Calculated properties

Formula; Space group; System; Theory; Remark; Result
alpha-quartz SiO2; P3221; nearest-neighbor As(Si)–N(O) pair, -1 charge state, S = 1/2, symmetry close to C1; DFT-HSE06; this charge is never the stable one; "net spin on all the As atoms 0.38 electrons; net spin on all the N atoms 0.10 electrons; net spin on all the O atoms 0.51 electrons; net spin on all the Si atoms 0.02 electrons"
Si(100)-(2×1) with every dimer capped by one OH and one H, the OH groups aligned on one side of the row; -; "surface Si atom (bonded to O and 2 Si, and to F of the adsorbate; 1.5 Å below the adsorbate-free surface's top heavy atom) beside reacted XeF2 (split into Xe (with no bond to the surface) and 2 × F (on Si)), surface coverage 0.85 nm⁻²"; PBEsol ΔSCF on r2SCAN+rVV10 geometries; "its lab check passed, but had no case like this; other products may be lower"; "core-level Si 2p3/2 binding energy (from the vacuum level of the adsorbate-free surface, calibrated to one measured line) 105.57 eV; core-level Si 2p3/2 binding-energy shift (relative to the substrate's own line) 1.86 eV"